DFT results

According to r²SCAN+rVV10, C8H8O14P2Sn4 [P21/c] has an average volume per atom of 12 Å^3/atom.
According to r2SCAN meta-GGA, CaNiAl5 intermetallic [P4/mmm] has an intraband plasma frequency of 5.14 eV, a vF,rms of 8.07 ×10⁵ m/s, an interconnect figure of merit ρλ of 16.0 ×10⁻¹⁶ Ω m², a lowest free-carrier plasma energy of 3.78 eV, a max. plasma freq. of 5.70 eV and a product of resistivity and electron mean free path along the most favourable axis of 13.5 ×10⁻¹⁶ Ω m².
At the r2SCAN meta-GGA level, SrAgAu10 intermetallic [Pmmm] shows a ΔHf of -0.2 eV per atom.
At the r2SCAN meta-GGA level, TiNb2Mn3 [P4/mmm] shows a μ_Ti of -0.29 μB and a μ_Nb of -0.20 μB.
According to r2SCAN meta-GGA, TaNb2Sn [P4/mmm] has a Ta 5d orbital occupancy per atom of 4.0, a barycentre of the filled part of the Ta 5d band referenced to the Fermi energy of -1.94 eV, a Nb 4d orbital occupancy per atom of 4.3, a barycentre of the filled part of the Nb 4d band referenced to the Fermi energy of -2.14 eV, a Sn 5s orbital occupancy per atom of 1.2 and a barycentre of the filled part of the Sn 5s band referenced to the Fermi energy of -8.48 eV.
At the r2SCAN meta-GGA level, strontium calcium yttrium sulfide (Sr2CaYS4) [P2/m] shows a bare Drude plasma energy of 3.43 eV, a lowest principal unscreened plasma frequency of 3.23 eV, an energy of the lowest plasmon mode of 1.63 eV, an extent of the optically clear region above the plasmon energy of 2.37 eV, an αs (opaque sample) of 66 % and a visible light transmittance of a 10 nm film of 95 %.
At the r2SCAN meta-GGA level, cobalt gallium germanide (Co4GaGe3) [R3] shows an electronic DOS at the Fermi energy of 0.19 per eV per atom.
At the r2SCAN meta-GGA level, Ti4FeRh3 intermetallic [P4/mmm] shows an electric field gradient (EFG) Vzz at iron nuclei of 2.31 ×10²¹ V/m² and an iron electric field gradient (EFG) asymmetry parameter of 0.00.